{"formula": "CsMo₂NbS₆", "sg": "#25", "xc": "r2SCAN+rVV10", "calculated band-gap energy [eV]": 1.2}
{"formula": "LiO₅TcV", "sg": "#2", "xc": "r2SCAN+U", "calculated band-gap energy [eV]": 0.6}
{"formula": "CuNiO₅S", "sg": "#15", "xc": "r2SCANh", "calculated band-gap energy [eV]": 2.6}
{"formula": "AgBaLiS₂", "sg": "#119", "xc": "HSE", "calculated band-gap energy [eV]": 2.3}
{"formula": "Cs2PtHg", "sg": "P-3m1", "xc": "r²SCAN", "calculated band-gap energy [eV]": 0.0}
{"formula": "Ag₃CsSe₂", "sg": "#12", "xc": "DD-RSH-CAM with spin-orbit coupling", "calculated band-gap energy [eV]": 1.3}
{"formula": "Ca₂Ge₂Pd", "sg": "#71", "xc": "r²SCAN", "calculated band-gap energy [eV]": 0.0}
{"formula": "F₂Zn", "sg": "#122", "xc": "r2SCAN+U", "calculated band-gap energy [eV]": 4.9, "experiment": "F2Zn (P42/mnm): band gap 7.0 eV"}